DFT results

monoclinic GaAlAs2 (Cm, #8) | LDA | average of the 4 shortest interatomic distances from the As site 2.432 angstrom
monoclinic InGa3As4 (Pm, #6) | PBE | average of the 4 shortest interatomic distances from the As site 2.541 angstrom
In5AlAs6 (Cm) | r2SCAN | average of the 4 shortest interatomic distances from the As site 2.614 angstrom
monoclinic Pb3As2O8 (C2, #5) | r2SCAN | average of the 4 shortest interatomic distances from the As site 1.706 angstrom
Ga4Al4N7As (Cm) | PBEsol | average of the 4 shortest interatomic distances from the As site 2.284 angstrom
monoclinic In2As3Al3N8 (Pm, #6) | PBE | average of the 4 shortest interatomic distances from the As site 2.231 angstrom
monoclinic InGa2AlAs4 (Cm, #8) | r2SCAN | average of the 4 shortest interatomic distances from the As site 2.506 angstrom
monoclinic AgAsO3 (C2/c, #15) | PBE | average of the 4 shortest interatomic distances from the As site 1.736 angstrom
monoclinic Ga3Al3N5As (Cm, #8) | PBEsol | average of the 4 shortest interatomic distances from the As site 2.298 angstrom
monoclinic AsGa2AlN4 (Pm, #6) | PBE | average of the 4 shortest interatomic distances from the As site 2.193 angstrom
InGaAlAs3 (Cm) | PBEsol | average of the 4 shortest interatomic distances from the As site 2.517 angstrom